Computed values

HSEsol predicts that tetragonal CsNaTe (P4/nmm) has a formation energy from the elements of -1.15 eV/atom.
r²SCAN+U gives monoclinic RuVO2F6 (P21) a formation energy from the elements of -2.21 eV/atom.
r²SCAN predicts that orthorhombic Li3RhH4 (Cmcm) has a formation energy from the elements of -0.47 eV/atom.
r²SCAN gives rhombohedral BeReO3 (R-3c) a formation energy from the elements of -1.96 eV/atom.
r²SCAN predicts that tetragonal DyO(OH) (P-421m) has a formation energy from the elements of -2.89 eV/atom.
r²SCAN+U+rVV10 predicts that tetragonal VTcBr6 (P42/m) has a formation energy from the elements of -0.81 eV/atom.
r²SCAN+rVV10 predicts that monoclinic Fr2AgTaS4 (C2) has a formation energy from the elements of -1.22 eV/atom.
r²SCAN predicts that hexagonal LaRh3Ge2 (P6/mmm) has a formation energy from the elements of -0.89 eV/atom.
r²SCAN gives SrSn2P2 (P-3m1) a formation energy from the elements of -0.57 eV/atom.
PBE gives CsCu3O2 (P-3m1) a formation energy from the elements of -0.73 eV/atom.
PBE gives orthorhombic Ho3Pd4Ge4 (Immm) a formation energy from the elements of -0.90 eV/atom.
r²SCAN gives orthorhombic HfNbP (Pnma) a formation energy from the elements of -1.13 eV/atom.
r²SCAN predicts that tetragonal Nb4TcSi3 (I4/mcm) has a formation energy from the elements of -0.68 eV/atom.
r²SCAN gives hexagonal Lu2Ru3Zn (P63/mmc) (non-spin-polarized) a formation energy from the elements of -0.35 eV/atom.
r²SCAN predicts that rhombohedral Nb2CN (R3m) has a formation energy from the elements of -0.91 eV/atom.
PBE gives rhombohedral KRhSe2 (R-3m) a formation energy from the elements of -0.72 eV/atom.
r²SCAN gives orthorhombic OsSbAs (Pmn21) a formation energy from the elements of -0.15 eV/atom.
r²SCAN+U predicts that orthorhombic Cs3CoO3(O2) (Immm) has a formation energy from the elements of -1.06 eV/atom.
PBE predicts that CrNiAs (P-62m) (no spin) has a formation energy from the elements of -0.09 eV/atom.
r²SCAN predicts that tetragonal La2PtCuGe6 (P4mm) has a formation energy from the elements of -0.62 eV/atom.
r²SCAN+rVV10 gives NaLaFe4P4 (P4/mmm) a formation energy from the elements of -0.67 eV/atom.
rev-vdW-DF2 predicts that rhombohedral LiBaSrPt3 (R3m) has a formation energy from the elements of -0.76 eV/atom.
In the lab, NbN (phase not stated) shows a formation enthalpy of -56.2 kcal/mol (298 K). PBE predicts that WC-type niobium nitride has a formation energy from the elements of -1.13 eV/atom.
r²SCAN+U gives rhombohedral Ca2CrRuO6 (R-3) a formation energy from the elements of -2.46 eV/atom.